DFT results

Compound, Symmetry, Theory, 450 nm reflectance [%], 550 nm reflectance [%], 633 nm reflectance [%], 650 nm reflectance [%]
In2Ir3Ti2, R-3m, r²SCAN, 50, 46, 47, 47
ZnGa2Al, P4/mmm, r²SCAN, 92, 92, 91, 90
Ge3Ir4SiY2, P-4m2, r²SCAN, 43, 50, 52, 53
BiIn4Te2, C2/m, r2SCAN+rVV10, 52, 46, 48, 47
Al2Cu2Y, I4/mmm, r²SCAN, 50, 48, 54, 56
Ge4Ir3La2Ti, P-4m2, r²SCAN, 45, 47, 48, 49
NbRu5Ti6, Immm, r²SCAN, 59, 61, 61, 61
PdCuGa5, C2/c, r²SCAN, 72, 70, 73, 73
B3BeMo4, Pmm2, r²SCAN, 47, 51, 54, 55
Al4CoGe2Sc2, I4/mmm, r²SCAN, 45, 45, 45, 45
Ga2Si3Sr3, Cmcm, r²SCAN, 43, 43, 41, 41
Fe2GaMn, I4/mmm, r²SCAN, 48, 51, 60, 61
Sc3PdZn2, P-3m1, r²SCAN, 36, 43, 47, 48
Pt2Zn, Pnma, r²SCAN, 60, 67, 67, 68
YbRh3B2, P6/mmm, r²SCAN, 43, 49, 53, 54
Au5Cu2Pd2, P-1, r²SCAN, 52, 58, 63, 64
V6PdSn, Pm-3, r²SCAN, 57, 60, 59, 60
Mg6Pd2Au, P42/mnm, r²SCAN, 67, 75, 77, 78
InMg3Y4, R-3m, r²SCAN, 53, 53, 51, 51
Ag3LiSr4, Pmm2, r²SCAN, 61, 64, 72, 73
Ce2O2Sb, I4/mmm, r²SCAN, 26, 31, 32, 31
Au5PtSr6, Cmmm, r²SCAN, 36, 37, 30, 33
Mo7Ti, R-3m, r²SCAN, 58, 60, 62, 63
Nb2PdTa, Cmmm, r²SCAN, 56, 63, 67, 66